* trigonal molybdenum sulfide selenide (MoSeS) [P-3m1]: GFN1-xTB (tight binding) (remark: doubtful: it relaxed to a cell whose proportions differ from the given one's by over 8%) volume 19.1 Å³/atom
* rhombohedral Cu1 O2 Zn1 [R-3m], P = 12 GPa: PBEsol calculated band gap 0.00 eV
* trilayer nickelate La438: revPBE spin polarisation near the Fermi level -44.53 %, largest spin moment on one atom 0.554 μB
* orthorhombic N2 O3 Ti3 [Cmc21]: AM05 hole mass (harmonic mean over directions) 1.769 m_e